Task: estimate the HSE06 on r2SCAN geometries result for an O atom (bonded to 2 In and 1 Ga at 1.92 to 2.19 Å) in melt-quenched amorphous InGaZnO4 (quench rate 270 K/ps) (quenched structure 1, no defects) (remark: such values missed their lab check; a learned potential made the glass).
Answer: C_Q(¹⁷O) 2.93 MHz